Simulation summary

When polar orthorhombic (Pca21) HfO2 with Sr on 3.12% of the cation sites and compensating vacancies on 1.56% of the O sites (stress-free, one quasi-random Hf31SrO63 cell, uniform polarization reversal with the polar and spacer layers swapping roles) is calculated with PBEsol (remark: the same calculation in r2SCAN+rVV10 missed its lab check; another path to the same state is lower; real films switch at far lower fields), the intrinsic coercive field from the path's steepest slope (forward) is 16.8 MV/cm and the intrinsic coercive field from the path's steepest slope (backward) is 14.9 MV/cm.